When a substitutional Zn impurity paired with a substitutional Al impurity (Zn(Si)–Al(Si)) in diamond cubic silicon (Fd-3m, no. 227) (charge 0, spin 1/2, about Cs symmetry, nucleus: Si with 4 Si at 2.36 to 2.37 Å, 3.82 Å from the atom with the most spin, mean of 2 alike) is calculated with r2SCAN on HSE06 geometries (remark: the cell is far too small for this state), the integrated spin magnetization in the atom's Voronoi volume is 0.016 electrons. We ran HSE06 hybrid DFT on a vacancy of N next to interstitial H in β-Si3N4 (P63/m) (charge -1, spin 1/2, on the N site with 3 Si at a mean 1.74 Å, about C1 symmetry, nucleus: Si with 1 H at 1.58 Å and 3 N at 1.74 to 1.77 Å, with the most spin) (remark: this charge is never the stable one) and found that its integrated spin magnetization in the atom's Voronoi volume is 0.294 electrons, its local s-channel spin population (PAW-sphere projection) is 0.057 electrons, its p-projected spin magnetization within the atom's PAW sphere is 0.089 electrons and its d-projected spin magnetization within the atom's PAW sphere is 0.015 electrons. When a Si-site vacancy paired with a N atom occupying a C lattice site (V(Si)–N(C)) in β-silicon carbide (3C polytype, charge 0, spin 3/2, about C3v symmetry, nucleus: Si with 4 C at 1.84 to 1.90 Å, 1.84 Å from the atom with the most spin, mean of 6 alike) is calculated with PBEsol on HSE06 geometries (remark: a state with opposed spins is lower; not HSE06's ground state), the integrated spin magnetization in the atom's Voronoi volume is 0.015 electrons. We ran r2SCAN on HSE06 geometries on Fe on Hf's site in monoclinic HfO2 (P21/c) (charge +2, spin 3, about C1 symmetry, nucleus: Hf with 7 O at 2.02 to 2.23 Å, 3.91 Å from the atom with the most spin) (remark: a lower, rearranged state exists) and found that its integrated spin magnetization in the atom's Voronoi volume is -0.020 electrons. We ran PBEsol on HSE06 geometries on a P atom occupying an O lattice site (P(O)) in low quartz (silicon dioxide) (charge +1, spin 1, about C1 symmetry, nucleus: P with 2 Si at 2.21 to 2.23 Å, part of the defect and with the most spin) (remark: the ground state is unsure) and found that its integrated spin magnetization in the atom's Voronoi volume is 1.456 electrons.